First-principles data

ScSn2N3 (space group P-3m1) by DFT (LDA) -> electronic DOS in a window of about ±0.2 eV centered on the Fermi energy 0.170 states/eV per atom
orthorhombic NiGe (space group Pnma) by DFT (LDA) -> electronic DOS in a window of about ±0.2 eV centered on the Fermi energy 0.295 states/eV per atom